Simulation summary

PBEsol ΔSCF on r2SCAN+rVV10 geometries predicts that a C atom (in C4H10AlO4; bonded to 2 O and 2 C) of the adsorbed product of the step O-AlMe(OiPr)* + O3 → O-AlMe(OCMe2-OOOH)* (earlier: AlMe2(OiPr) monomer binds at O-H and loses Me as CH4) on hydroxylated α-Al2O3(0001), with 15.3 bridging OH per nm² (coverage 0.73 per nm²) (remark: its lab check passed, but had no case like this; the product may have lower forms) has a BE(C 1s) relative to E_vac of the surface prior to adsorption (single-line experimental calibration) of 291.92 eV.
HSE06 ΔSCF on r2SCAN+rVV10 geometries predicts that a C atom (in C2H6N; bonded to 3 H and N; one of 2 alike) of the adsorbed product of the step Sn(NMe2)4 → Sn(NMe2)3* + NMe2* on bare monoclinic-phase HfO2 (-111) substrate (adsorbate coverage of 0.76 per nm²) (remark: its lab check passed, but had no case like this; the product may have lower forms) has a BE(C 1s) relative to E_vac of the surface prior to adsorption (single-line experimental calibration) of 289.98 eV.
HSE06 ΔSCF on r2SCAN+rVV10 geometries gives a C atom (in C2H6N; bonded to 3 H and N; C-N 1.43 Å) of the adsorbed product of the step Hf(NMe2)3* → Hf(NMe2)2* + NMe2* (earlier: Hf(NMe2)4 dissociates at its bond to NMe2) on bare monoclinic-phase ZrO2 (-111) substrate (adsorbate coverage of 0.75 per nm²) (remark: its lab check passed, but had no case like this; the product may have lower forms) a BE(C 1s) relative to E_vac of the surface prior to adsorption (single-line experimental calibration) of 291.14 eV.
HSE06 ΔSCF on r2SCAN+rVV10 geometries gives a C atom (in a molecule with no bond to the surface; bonded to 3 H and O; one of 3 alike) of intact adsorbed SiMe(OMe)3 on α-cristobalite SiO2 (101) with silanol number αOH = 4.9 nm⁻² (single silanols) (adsorbate coverage of 0.61 per nm²) (remark: its lab check passed, but had no case like this) a BE(C 1s) relative to E_vac of the surface prior to adsorption (single-line experimental calibration) of 292.60 eV.